{"formula": "skutterudite IrSb3", "case": "neutral Sb vacancy (VSb), 32-atom cell, Sb-rich", "xc": "DFT-PBEsol", "defect formation energy [eV]": 3.86}
{"formula": "CCsN", "sg": "Amm2, No. 38", "case": "neutral N vacancy (VN), 36-atom cell, from the pure elements", "xc": "MACE-MPA-0 (machine-learned potential)", "defect formation energy [eV]": 5.89}
{"formula": "Ge5Si7", "sg": "P3m1, No. 156", "case": "neutral Ge-on-Si antisite (GeSi) (site 2 of 7), 36-atom cell, Ge-rich", "xc": "DFT-PBEsol", "defect formation energy [eV]": 0.06}
{"formula": "cubic O3Re", "case": "neutral O vacancy (VO), 32-atom cell, Re-rich", "xc": "DFT (LDA)", "remark": "doubtful: it includes the strain energy of another functional's geometry", "defect formation energy [eV]": 2.38}
{"formula": "FeB-type HfSi", "sg": "Pnma, No. 62", "case": "neutral Hf vacancy (VHf), 32-atom cell, Si-rich", "xc": "DFT-PBEsol", "defect formation energy [eV]": 1.96}
{"formula": "NbW3Se8", "sg": "P-6m2", "case": "neutral W vacancy (site 2 of 2), 36-atom cell, from the pure elements", "xc": "rVV10", "defect formation energy [eV]": 4.18}
{"formula": "wurtzite AlP", "sg": "P63mc", "case": "neutral P vacancy, 36-atom cell, Al-rich", "xc": "DFT-PBEsol", "defect formation energy [eV]": 2.85}
{"formula": "tetragonal Si2W", "case": "neutral Si vacancy (VSi), 27-atom cell, Si-rich", "xc": "DFT-PBE", "remark": "doubtful: it includes the strain energy of another functional's geometry", "defect formation energy [eV]": 2.50}
{"formula": "ClI3K4", "sg": "Pm-3m, No. 221", "case": "neutral K interstitial (K(i)), 32-atom cell, from the pure elements", "xc": "DFT-PBE", "remark": "doubtful", "defect formation energy [eV]": 1.25}
{"formula": "Nb3Sb", "sg": "P4_2/mmc, No. 131", "case": "neutral C interstitial (C(i)), under -2.4% of biaxial strain in the (001) plane, 32-atom cell, Nb-rich", "xc": "DFT-PBE", "remark": "doubtful: it includes the strain energy of another functional's geometry", "defect formation energy [eV]": 3.08}
{"formula": "MoS4W", "sg": "P-3m1, No. 164", "case": "neutral S-on-W antisite (SW), 48-atom cell, from the pure elements", "xc": "DFT (LDA)", "remark": "doubtful: it includes the strain energy of another functional's geometry", "defect formation energy [eV]": 5.62}
{"formula": "C15 Au2Na", "case": "neutral Au vacancy (VAu), 24-atom cell, Na-rich", "xc": "DFT-PBE", "defect formation energy [eV]": 0.38}